Formula	System	Functional	Remark	Yttrium segregation energy with respect to the slab center (negative values favor segregation) [eV per Y]
isolated slab of 6 cation layers cleaved from bulk rutile TiO₂ (P42/mnm) along the (110) plane	2×1, bare, 1 Y for Ti and 1 interstitial H per cell (38 Å²), dopants in the cation layer just beneath the outermost one	PBEsol on r²SCAN+rVV10 geometries	the same calculation in r2SCAN+rVV10 missed its lab check	-0.166
isolated slab with 6 metal-atom layers built from bulk ferroelectric Pca21 Hf₀.₅Zr₀.₅O₂ in the (100) orientation	polar axis c, Hf and Zr in alternate planes, 1×2 cell, bare, doped with 1 Y for Hf and 1 interstitial H per 51 Å² cell, dopants in the second cation layer at the face with the lower vacuum level before doping	LDA on r²SCAN+rVV10 geometries	the same calculation in r2SCAN+rVV10 missed its lab check; includes a move of the H to the surface; the doped film is only metastable with the dopants in the middle	-1.117